{"compound": "AlB2P3", "space_group": "P3m1", "method": "rMS-RPBEl", "volume per atom [Å³ per atom]": 15}